Calculated properties

r2SCAN ΔSCF on r2SCAN+rVV10 geometries run on hydroxylated wurtzite ZnO(0001), with 5.6 bridging OH per nm², surface Zn atom (bonded to 3 O, and to Zn of the adsorbate; 1.4 Å below the adsorbate-free surface's top heavy atom) beside intact adsorbed ZnEt2, coverage 0.92 per nm² (remark: its lab check passed, but had no case like this; the slab has an unscreened polarization field; at best metastable, as a reacted form is lower; a bond of the surface opens) finished: final-state (screening) contribution to the Zn 2p3/2 binding energy shift from the substrate line = -0.12 eV